Simulation summary

When Bi₂Sn₃Se₆ [#166] is calculated with r2SCAN+rVV10, the net magnetic moment is 0.00 μB per atom.
When BaI₂ [#225] is calculated with derived from HSE06, and from the study of self-trapping (r2SCAN, with the carrier's self-interaction removed), with any spin-orbit correction, the calculated band gap, with any spin-orbit shift, less the depth of the self-trapped hole's level is 2.55 eV.
We ran r2SCAN+rVV10 on Sr₂CaF₆ [#139] and found that its density is 4.04 g/cm³, its energy above competing phases is 14 meV/atom and its cohesive energy is 5.54 eV/atom.
We ran r2SCAN on VMn₄Co₁₄(1-10) [#2] and found that its surface energy is 2.56 J/m².
We ran r2SCAN on Zr₂TaAlC₂ [#194] and found that its bulk modulus is 169 GPa.
When AgRe₈Te₈Se₈Cl₃₁ [#1] is calculated with HSE06+D3, the calculated least direct gap is 2.14 eV, the calculated band gap with spin-orbit coupling is 2.01 eV, the density is 4.89 g/cm³ and the energy above competing phases is 16 meV/atom.
When Y₃ScO₆ [#148] is calculated with HSE06, the calculated band gap is 6.22 eV.
When PtTi5O12 [P2/c] is calculated with r2SCAN+U, the volume is 10.4 Å³ per atom.
When BaCaZnGa₂SnO₈ [#7] is calculated with r2SCAN+U, scaled to measurement (remark: relaxed in a mixed state, so perhaps too high), the energy of Mn²⁺'s emission from r2SCAN+U is 2.29 eV.
We ran r2SCAN on NdZnPO [#166] and found that its bulk modulus is 104 GPa.
When cubic K₂SiF₆ [#225] is calculated with r2SCAN, the shear modulus is 12 GPa and the Young's modulus is 31 GPa.
We ran r2SCAN+rVV10 on AgBiS₂ [#227] and found that its binding energy of a hydrogen-like donor is 0.9 meV, its orbital radius of a hydrogen-like donor is 121.3 Å and its static permittivity that screens a point charge is 66.3.
We ran r2SCAN on Ho₅Tm₃Os₂Al₂ [#216] and found that its shear modulus is 25 GPa and its Young's modulus is 67 GPa.
When CoGeSe(001) [#14] is calculated with r2SCAN (remark: on (001), next to Co and Ge), the barrier to splitting gaseous H2 in r2SCAN is 0.62 eV, the barrier to splitting adsorbed H2 in r2SCAN is 1.08 eV and the transition-state energy for splitting H2 in r2SCAN is 0.62 eV.
When Pb₂MgSe₃ [#164] is calculated with r2SCAN+rVV10, the volume is 26.1 Å³ per atom.
We ran RPBE on MgNi₄P₂(221) [#136] and found that its adsorption energy of CH3 by RPBE is 0.39 eV.
When CsGaSiSe4 [I-4] is calculated with r2SCAN+rVV10, the formation energy is -0.92 eV per atom.
We ran r2SCAN on W₂P(10-1) [#11] and found that its work function is 4.69 eV.
When the (010) surface of HfW7 [C2/m] is calculated with r2SCAN, the surface energy is 3.22 J/m².
When Ca4Pd4GeSb [C2/m] is calculated with r2SCAN, the bulk modulus is 74 GPa.
We ran r2SCAN on Co₂Ni₇ [#162] and found that its elongation of the equilibrium shape is 1, its flatness of the equilibrium shape is 1.07, its mean surface energy of the equilibrium shape is 2.27 J/m², its formation energy of a 5 nm particle is 0.195 eV per atom and its sphericity of the equilibrium shape is 0.93.
We ran B3LYP on Sr₂HgTiV₂O₁₀ [#2] and found that its calculated band gap is 4.22 eV.
We ran r2SCAN+rVV10 on CsRbAuTl₂In₄ [#129] and found that its density is 7.45 g/cm³, its energy above competing phases is 25 meV/atom, its cohesive energy is 2.53 eV/atom and its states at Fermi level is 0.38 per eV per atom.
When Ga₂GeTe [#122] is calculated with HSE06+D3, the volume is 25.6 Å³ per atom.
When Ti₄NbOs(21-1) [#12] is calculated with r2SCAN, the surface energy is 2.31 J/m².
We ran r2SCAN on a neutral O vacancy in KBa12Sr3Ir8Ta8O48 [F-43m] and found that its change of the net moment by a vacancy is 0.92 μB.
When LuZr2Pt3Sn2Bi [Imm2] is calculated with r2SCAN, the formation energy is -1.11 eV per atom.
When Ba₃PtO₄ [#35] is calculated with r2SCAN, the density is 7.43 g/cm³, the energy above competing phases is 42 meV/atom and the cohesive energy is 5.19 eV/atom.
We ran r2SCAN on Zr₃In₂C₂Bi₂ [#166] and found that its volume is 21.8 Å³ per atom.
When CaCdTe₂O₈ [#13] is calculated with HSE06, the calculated least direct gap is 3.48 eV.
We ran r2SCAN on HfTiBC [#63] and found that its density is 8.88 g/cm³, its energy above competing phases is 23 meV/atom, its cohesive energy is 7.19 eV/atom and its states at Fermi level is 0.32 per eV per atom.
When ZnBe₃Se₄ [#38] is calculated with r2SCAN+rVV10, the formation energy is -0.89 eV per atom.